Computed values

formula & symmetry & case & method & calculated largest eigenvalue gap in the neighborhood of the Fermi level [eV] & calculated energy gap between occupied and unoccupied states [eV] & experimental value \\
\hline
rubidium chloride (RbCl) & R-3m & barium incorporated on the rubidium sublattice (BaRb), biaxial ε∥ = +1% on (111), 25% Ba & PBE & 4.553 & 0.000 & undoped RbCl (NaCl type, Fm-3m): band gap 8.2 eV \\
AgReO4 & I41/a & neutral Ag vacancy, 24-atom cell & LAK & 2.631 & 0.000 & - \\